r2SCAN meta-GGA predicts that interstitial H at the core of the pure-edge Lomer dislocation with As core atoms in gallium monoarsenide (GaAs) in F-43m, #216 (Burgers vector 1/2⟨110⟩, line along ⟨110⟩, glide plane (001), core structure: 5/7 ring, one defect per 16.0 Å of line) (remark: the crystal between the cell's cores is strongly sheared) has a distance from H to its nearest atom (in the bulk, charge +1) of 1.54 Å and a Löwdin charge of H (in the bulk, charge +1) of -0.03 e.
binary-encounter-Bethe (BEB) theory on G0W0 levels//ωB97X-D3(BJ) gives gaseous PdF(acac) (name: (acetylacetonato)fluoropalladium) (remark: not checked against measurements) a peak total electron-impact ionization cross section of 22.6 Å² and an electron energy at the peak of the ionization cross section of 86 eV.
HSE06 hybrid DFT predicts that a non-defective Si-O bond near the SiO2-on-Si0.75Ge0.25(001) interface (Si0.75Ge0.25 strained to Si) (0.6 Å into the Si0.75Ge0.25 from interface 1, total charge 0, reaction: Si-O + HF → Si-F + H-O) (remark: one path at one site in one model; not checked against measurements) has a forward barrier of 1.02 eV, a reverse barrier of 0.41 eV and a reaction energy (final less initial state) of 0.61 eV.
harmonic transition-state theory on RPBE//rev-vdW-DF2 predicts that the reaction IrCp(CO)2* → IrCp(CO)* + CO* on Ir(100) (remark: an adsorbate's ring lies on the surface, and has nearly left its metal; it probably has a faster way to split; no saddle, as the path falls straight to the products) has a log10 of the forward rate constant in s⁻¹ (200 °C) of 11.6, a log10 of the forward rate constant in s⁻¹ (300 °C) of 11.8, a log10 of the forward rate constant in s⁻¹ (400 °C) of 12.0 and a log10 of the backward rate constant in s⁻¹ (300 °C, per site at unit coverages) of 6.7.
HSE06//r2SCAN+rVV10 gives the reaction OH(surface) + 1/2 F2(g) → F(surface) + 1/2 O2(g) + 1/2 H2(g) on Si(111) with each top Si singly capped by OH, 0.9 OH per nm² of which are replaced by F (simulation cell with a 1.15 nm² cross-section parallel to the surface) (remark: r2SCAN+rVV10 missed its lab check on metals) a mean reaction energy (from zero up to this coverage) of -0.63 eV.
PBEsol on HSE06 geometries predicts that an N dangling bond (backed by three Ga) with O in place of the N (charge 0; 1.2 Å into the GaN from the interface at the N face (000-1) of GaN; nearest its centre are O at 0.0 Å, Ga at 1.9 Å and Ga at 1.9 Å) in a stack of GaN(0001) with an overlayer of Al2O3 (remark: atoms' shifts narrowly missed their lab check; one small model of the interface; the glass has partly ordered) has an initial-state Ga 2p binding-energy shift caused by the defect (mean over 3 atoms 1.9 Å from the defect's centre) of 0.07 eV, an initial-state N 1s binding-energy shift caused by the defect (mean over 3 atoms 3.0 Å from the defect's centre) of -0.02 eV, an initial-state Ga 2p binding-energy shift caused by the defect (one atom 3.0 Å from the defect's centre) of 0.00 eV, an initial-state N 1s binding-energy shift caused by the defect (mean over 6 atoms 3.2 Å from the defect's centre) of 0.08 eV, an initial-state O 1s binding-energy shift caused by the defect (one atom 3.3 Å from the defect's centre) of -0.12 eV and an initial-state O 1s binding-energy shift caused by the defect (one atom 3.4 Å from the defect's centre) of -0.13 eV.
RPBE on rescaled r2SCAN geometries predicts that an isolated [010] nanowire with a diameter of 0.61 nm, made of Ru2Si in Pnma, #62 (periodic Ru6Si3 cell of 9 atoms, current parallel to the wire, at 300 K) (remark: not checked against measurements) has a ballistic conductance (Fermi level shifted by -0.2 eV) of 2.87 G₀, a ballistic conductance (Fermi level shifted by -0.1 eV) of 2.68 G₀, a ballistic conductance (Fermi level shifted by +0.1 eV) of 2.66 G₀ and a ballistic conductance (Fermi level shifted by +0.2 eV) of 3.37 G₀.
GGA-PBEsol predicts that diffusion of the Ta vacancy along the Σ7 (21-30) twin boundary in WC-type TaN (remark: not checked against measurements) has a segregation energy from the same defect in bulk TaN (negative if bound) of 0.15 eV.
r2SCAN on HSE06 geometries predicts that a complex of a vacancy on the nitrogen sublattice and an yttrium dopant on an aluminum site in aluminium nitride (AlN) (charge -1, spin 1, about Cs symmetry, nucleus: N with 4 Al at 1.86 to 1.95 Å, 3.65 Å from the atom with the most spin, mean of 2 alike) (remark: the ground state is unsure; in a test radical the isotropic part was over 25% off the all-electron value) has an isotropic ¹⁴N hyperfine coupling a of 14.2 MHz and an axial ¹⁴N hyperfine coupling b (A∥ = a + 2b) of 1.35 MHz.
optB86b-vdW gives a 3-monolayer-thick MoS2 film stacked AbA/BcB/AbA (stacking listed bottom to top, anions in uppercase) (remark: not checked against measurements; this method probably binds layers somewhat too strongly) an interlayer binding energy (per interface) of 25.18 meV/Å².
RPBE//r2SCAN+rVV10 gives the etch reaction BaF2(s) + 2 H2(g) → BaH2(g) + 2 HF(g) of bulk BaF2 in Fm-3m (remark: only r2SCAN+rVV10 has a lab check's verdict) an overall reaction energy per atom removed of 7.44 eV.
HSE06 hybrid DFT predicts that C on B's site next to Mg on B's site in BN in F-43m (charge -1, spin 1/2, about C1 symmetry, nucleus: N with 1 C at 1.40 Å, 2 B at 1.50 to 1.54 Å and 1 Mg at 1.84 Å, 1.4 Å from the atom with the most spin) (remark: this charge is never the stable one) has a principal ¹⁴N hyperfine value (smallest in size) of -4.91 MHz, a principal ¹⁴N hyperfine value (middle in size) of -8.35 MHz, a principal ¹⁴N hyperfine value (largest in size) of -8.60 MHz and a core-polarization part of the isotropic ¹⁴N hyperfine coupling of 0.17 MHz.
rev-vdW-DF2 on r2SCAN+rVV10 geometries gives the reaction C=C + HCl → C(Cl)-CH of one molecule with one C=C bond in hydrogenated amorphous carbon with 36 atomic percent hydrogen (simulated as C96H54) (at one 1.34 Å bond picked for a low transition state, with the attacked C bonded to 3 C, and the double bond's other C to 1 H and 2 C at angles of 110° and 126° to the bond) (remark: not checked against measurements; the glass is a bond-switching model) an energy of the molecule beside the bond before it reacts (relative to the free gas and the empty glass) of -0.24 eV.
r2SCAN on HSE06 geometries predicts that a complex of a zirconium dopant on a hafnium site and a tin dopant on a hafnium site in monoclinic hafnium dioxide in P2_1/c, #14 (charge -1, spin 1/2, about C1 symmetry, nucleus: O with 3 Hf at 2.11 to 2.20 Å and 1 Sn at 2.36 Å, 2.36 Å from the atom with the most spin) (remark: this charge is never the stable one) has a quadrupole coupling eQVzz/h of ¹⁷O of -0.86 MHz and a net spin on the atom (in its Voronoi cell) of 0.059 electrons.
PBEsol on rescaled r2SCAN geometries predicts that S trapped at a vacancy in Ta in Im-3m (S next to 5 Ta, including the vacancy's formation, S taken from H2S with release of H2) (remark: not checked against measurements) has a solution energy (without zero-point energy) of 0.28 eV and a solution energy (with zero-point energy from r2SCAN) of 0.18 eV.
PBEsol on r2SCAN geometries predicts that migration of the silver interstitial in zirconium boride (ZrB2) in P6/mmm, #191 (remark: not checked against measurements) has an energy of the true interstitial above the lowest form, where it takes a host atom's site of 3.62 eV.